triclinic C13H11ClN2O7 (P-1)
functional: r2SCAN+rVV10
formation enthalpy: -0.1 eV/atom

Pd7Cu4Ga (P-3m1)
functional: DFT (r2SCAN)
formation enthalpy: -0.2 eV/atom